formula & symmetry & functional & result \\
\hline
monoclinic LiCoS$_4$ (lithium cobalt sulfide) & P2$_1$/c & DFT (r2SCAN) & atomic volume 15.8 Å^3/atom \\
Pd8AuP2 & C2/m & DFT (r2SCAN) & minimum Pd–P interatomic distance 2.33 angstrom; minimum Pd–Au interatomic distance 2.70 angstrom \\
tetragonal Rh-Pt compound RhPt$_3$ & P4/mmm & DFT (r2SCAN) & mean local plus induced spin moment per Rh atom 1.13 μB \\
tetragonal La-Pd-Sn compound LaPd$_2$Sn$_2$ & P4/nmm & DFT (r2SCAN) & volumetric mass density 8.59 g cm⁻³ \\
orthorhombic F1 O5 Pb1 Se1 V1 & Pbca & DFT (r2SCAN) & EFG tensor eigenvalue V$_{zz}$ for Se -37.8 ×10²¹ V/m²; EFG asymmetry (Se) 0.29; EFG tensor eigenvalue V$_{zz}$ for F 4.59 ×10²¹ V/m²; EFG asymmetry (F) 0.61 \\
CoSn4 & P3121 & DFT (r2SCAN) & average atomic basin volume of cobalt from Bader analysis 15.0 Å^3; average atomic basin volume of tin from Bader analysis 24.0 Å^3 \\
monoclinic In-Sn-Bi compound In$_4$Sn$_2$Bi$_5$ & C2/m & r2SCAN+rVV10 & interband ε$_2$ at 0.5 eV 162; interband ε$_2$ at 0.75 eV 97; interband ε$_2$ at 1 eV 68; interband ε$_2$ at 1.25 eV 51; interband ε$_2$ at 1.5 eV 38; interband ε$_2$ at 2 eV 23 \\
monoclinic Cd1 Cu2 Se3 Si1 Te1 & Cm & DFT (r2SCAN) & EFG tensor eigenvalue V$_{zz}$ for Si -0.29 ×10²¹ V/m²; EFG asymmetry (Si) 0.31; EFG tensor eigenvalue V$_{zz}$ for Te 38.8 ×10²¹ V/m²; EFG asymmetry (Te) 0.43 \\
NaMoP2O7 & P21/c & r2SCAN+U shifted to the HSE06 gap & absorption threshold for vertical transitions at α = 1 μm⁻¹ 4.32 eV; theoretical blueshift of the absorption onset from the bandgap 0.25 eV; absorption threshold for vertical transitions at α = 10 μm⁻¹ 6.11 eV; α at 589 nm (direct transitions only) 0.00 per μm; maximum theoretical PV efficiency for a 0.5-micrometer-thick absorber (direct absorption only) 0.0 % \\
Er3Pd8Sb4 & Fm-3m & DFT (r2SCAN) & atomic volume 18.8 Å^3/atom \\
tetragonal Mg-In-Sn compound Mg$_2$In$_9$Sn & P4/mmm & DFT (r2SCAN) & C$_{11}$ 56.6 GPa; C$_{12}$ 37.6 GPa; C$_{13}$ 41.1 GPa; C$_{33}$ 51.2 GPa; C$_{44}$ 7.2 GPa; C$_{66}$ 12.6 GPa \\
HfZrIn2 & P4/mmm & DFT (r2SCAN) & atomic volume 21.6 Å^3/atom \\